Q: What does GGA-PBEsol give for monoclinic Ba2AuS2Cl in C2/m, No. 12 (remark: doubtful: the cells may differ in a second way, such as a distortion that only some of them made, so their differences needn't come from the stated change)?
A: The hole mass (harmonic mean over directions) is 1.528 m_e.